{"formula": "Mn2Rh2S5", "sg": "C2/c", "xc": "r²SCAN+rVV10", "largest atomic moment [μB]": 4.01, "magnetisation [T]": 0.00}